| Crystal | Symmetry | Case | Method | Result |
|---|---|---|---|---|
| Cd2Zn2LaNaP4 | No. 6 | - | HSE06@PBE | computed electronic band gap 1.3 eV |
| WSSe | R3m | sheet, 2 layers | PBE+D3(BJ) | cleavage energy 0.6 J/m2 |